Calculated properties

Task: estimate the r2SCAN+rVV10 result for AgCu2TaTe4 (P-42m).
Answer: atomic volume 27.6 Å3/atom